WC (space group P-6m2), randomly placed W vacancies, 5.9 per 100 lattice sites, or 12% of the W sites | r²SCAN on PBEsol geometries (remark: some light atoms bonded to each other) | approximate W share of the projected DOS at the Fermi level: 80 % | approximate C share of the projected DOS at the Fermi level: 20 %
gas-phase dissociative electron attachment e⁻ + Sn(dmamp) → Sn⁻ + dmamp, dmamp: 1-dimethylamino-2-methyl-2-propoxo | r²SCAN-D4//ωB97X-D3(BJ) (remark: not checked against measurements) | thermochemical onset at 0 K: 2.15 eV
OH-terminated amorphous SiO2 (4.1 OH nm⁻²), HfCl4 adsorbed on a full inhibitor layer of dichlorodimethylsilane (bound by SiMe2Cl2 + H* → SiC2H6Cl* + HCl; 2.8 per nm²), less one molecule per cell,, at a gas pressure of 10 Pa, in a 1.45 nm² simulation cell | transition-state theory on HSE06-D3(BJ)//r²SCAN+rVV10 (remark: not checked against measurements; one patch of a glass that a learned potential made; the slab has a lower form; with estimated vibrations) | lg θeq for molecular adsorption at 250 °C, with no reactions considered: -3.6
aqueous-phase reaction in which the ClO⁻ anion oxidizes the Si-H bond of a SiH(SiH3)2-H cluster used to model silicon, explicit solvation by 3 extra waters, 1 molar etchant, oxidation in more than one elementary step | ωB97M-V/C-PCM//B3LYP-D4 (remark: this method missed its lab check; the change with temperature is unreliable) | log₁₀(k_TST/s⁻¹) per bond (80 °C, [etchant] = 1 M): -2.4
an isolated pair of neutral Ni and Rb atoms, lowest electronic state found, relative to the separate atoms | scalar-relativistic CCSD(T) (remark: not checked against measurements) | pair potential V(r) at r = 0.35 Å: 4590.1 eV | pair potential V(r) at r = 0.4 Å: 3175.7 eV | pair potential V(r) at r = 0.45 Å: 2284.6 eV | pair potential V(r) at r = 0.5 Å: 1667.8 eV | pair potential V(r) at r = 0.6 Å: 934.3 eV | pair potential V(r) at r = 0.7 Å: 539.9 eV
gaseous W(CO)4(OH2), name: aquatetracarbonyltungsten | ωB97M-V without VV10//ωB97X-D3(BJ) | molecular dipole moment: 8.86 D
gas-phase reaction AlMe2(OiPr) + HF → AlMe2F + iPrOH | transition-state theory on CCSD(T)//PBE0-D3(BJ) (remark: not checked against measurements; the reactants first form a complex; the barrier from the reactants' complex may be much higher) | decadic logarithm of the rate per molecule (s⁻¹) at T = 200 °C with 100 Pa of the co-reactant: 6.5 | decadic logarithm of the rate per molecule (s⁻¹) at T = 300 °C with 100 Pa of the co-reactant: 5.9 | decadic logarithm of the rate per molecule (s⁻¹) at T = 400 °C with 100 Pa of the co-reactant: 5.4
gas-phase reaction Zn(iPr)2 → ZnH(iPr) + propene | PBE0-D3(BJ) (remark: not checked against measurements) | enthalpy change of the reaction at 298 K: 92.6 kJ mol⁻¹ | entropy of reaction, ΔS_rxn (T = 298 K, P = 1 bar): 162 J/(mol K)
(111) surface of iridium with 25% of its fcc hollows occupied by oxygen in a 2×2 superstructure, surface Ir atom (bonded to 9 Ir, and to Si of the adsorbate; 1.2 Å below the adsorbate-free surface's top heavy atom) beside intact adsorbed SiH2, adsorbate coverage of 0.98 per nm² | PBEsol ΔSCF on r²SCAN+rVV10 geometries (remark: its lab check passed, but had no case like this; at best metastable, as a reacted form is lower; a bond of the surface opens) | Ir 4f7/2 core-level binding energy (CLBE, Fermi-level reference, aligned to one measured peak): 60.29 eV | Ir 4f7/2 CLS relative to the substrate component: -0.52 eV
gas-phase dissociation ZrMe3⁺ → ZrMe2 + CH3⁺ | ωB97M-V//ωB97X-D3(BJ) (remark: not checked against measurements; a ground state's spin is unsure) | E_diss at 0 K: 6.68 eV
otherwise bare β2(2×4)-reconstructed GaAs(001) surface, reaction C2H5* → H* + C2H4(g) (β-hydride elimination; the group's β H atom goes to a surface Ga atom that is bonded to its site) at the two atoms of one dimer (As-C2H5 and bare As), top-layer dimer, 2.55 nm² cell | RPBE//r²SCAN+rVV10 (remark: not checked against measurements) | reaction energy with products at infinite separation: 1.06 eV | reaction energy, final state = products on the surface before desorption: 1.15 eV | energy needed to release the adsorbed product into the gas phase: -0.09 eV
gaseous N,N'-dimethyl-2,4-pentanediimine (enamine) (Hnacnac), C atom (bonded to 3 H and C; C-C 1.50 Å), molecule in vacuo | PBEsol ΔSCF on r²SCAN+rVV10 geometries | C 1s core ionization energy (vacuum-level reference, calibrated using one measured peak): 290.69 eV | C 1s BE shift from C with 4 bonded H neighbors in CH4 vapor: -0.15 eV
a-InGaZnO4 obtained at a quenching rate of 270 K ps⁻¹, O atom (bonded to 2 In and 2 Zn at 1.91 to 2.25 Å), non-defective cell, melt-quench realization 1 | LAK on r²SCAN geometries (remark: such values missed their lab check; a learned potential made the glass) | ¹⁷O quadrupolar coupling constant C_Q: 1.50 MHz
amorphous In-Ga-Zn oxide (In:Ga:Zn = 1:3:6), O atom (neighbours Ga at 1.84 Å (which has 4 O), Ga at 1.87 Å (4 O), Zn at 2.01 Å (5 O)), defect-free, quenched sample 1 | r²SCAN ΔSCF (remark: not checked against measurements; a learned potential made the glass) | O 1s core-level binding energy shift relative to the O average in the defect-free film: 0.26 eV
clean RuAl(110) slab, surface Al atom (bonded to 6 Ru and 4 Al, and to Zr of the adsorbate; level with the adsorbate-free surface's top heavy atom) beside intact adsorbed Zr(NMe2)4, adsorbate coverage of 1.00 per nm² | PBEsol ΔSCF on r²SCAN+rVV10 geometries (remark: its lab check passed, but had no case like this; its calibration, in a metal, may not carry over) | Al 2p3/2 core-level binding energy (CLBE, Fermi-level reference, aligned to one measured peak): 71.90 eV
splitting of a free ZrF2(OH) molecule into neutral ZrF(OH) and F fragments | ωB97M-V//ωB97X-D3(BJ) (remark: not checked against measurements; a ground state's spin is unsure) | bond dissociation energy at 0 K: 6.98 eV